Simulation summary

trimethylgallium adsorbed on clean GaN(10-10), coverage 1.01 per nm², intact | HSE06-D3//r2SCAN+rVV10 (remark: not checked against measurements; at best metastable, as a reacted form is lower in r2SCAN+rVV10) | adsorption energy (negative if bound): -1.79 eV
amorphous HfO2 between Ti3AlC(001) electrodes, O atom (bonded to 3 Hf at 1.97 to 2.08 Å; 4.1 Å into the amorphous HfO2 from the electrode's outer plane) in a stack | r2SCAN ΔSCF (remark: atoms' shifts narrowly missed their lab check; one small model of the interface; the stack's own moments are left out; the shift's zero is unsure by a few tenths of an eV) | core-level O 1s binding-energy shift (relative to the mean line 3 to 5.5 Å from the metal in the amorphous HfO2): -0.25 eV
one Ne atom on free-standing graphene with a six-atom hole (one ring) whose 6 rim atoms each carry one H | RPBE-D3(0) on r2SCAN+rVV10 geometries (remark: r2SCAN+rVV10 missed its lab check on the few such cases measured; partly strain, at r2SCAN+rVV10's lattice constant) | energy relative to the free gas (at the transition state for passing through): 0.77 eV | barrier to pass through the sheet from its physisorption well: 0.82 eV
Si(100)-(2×1) with coadsorbed OH and H (one pair per dimer, all OH along one edge of the dimer row), band of the bend of SiH bonded to three Si (2 modes per cell) at the reacting site before the step O-H* + HfCl4 → O-HfCl3* + HCl, 1.2 nm² cell | PBEsol (remark: not checked against measurements) | infrared intensity (per cell, field normal to the surface): 0.1 km/mol